DFT results

| Crystal | Symmetry | Theory | Result |
|---|---|---|---|
| CrFe2Ir | I4/mmm | DFT-r2SCAN | unscreened plasma energy of free electrons 5.05 eV; least unscreened plasma energy over polarisations 4.96 eV; lowest plasmon 20.80 eV; sunlight absorbed by an opaque piece 40 %; daylight through a 10 nm film 15 %; width of hyperbolic range 0.00 eV |
| Ca3AgAl8 | R3m | DFT-r2SCAN | unscreened plasma energy of free electrons 5.15 eV; least unscreened plasma energy over polarisations 4.57 eV; lowest plasmon 13.39 eV; plasmonic quality −ε1/ε2 at 633 nm 0.53; sunlight absorbed by an opaque piece 30 %; daylight through a 10 nm film 21 % |
| MgCu5Zn2 | P4/mmm | DFT-r2SCAN | unscreened plasma energy of free electrons 8.69 eV; lowest plasmon 12.90 eV; plasmonic quality −ε1/ε2 at 633 nm 6.2; sunlight absorbed by an opaque piece 17 %; daylight through a 10 nm film 60 %; width of hyperbolic range 0.00 eV |
| MgZrNiPt | F-43m | DFT-r2SCAN | unscreened plasma energy of free electrons 3.50 eV; least unscreened plasma energy over polarisations 3.43 eV; lowest plasmon 13.94 eV; plasmonic quality −ε1/ε2 at 633 nm 0.02; sunlight absorbed by an opaque piece 41 %; daylight through a 10 nm film 37 % |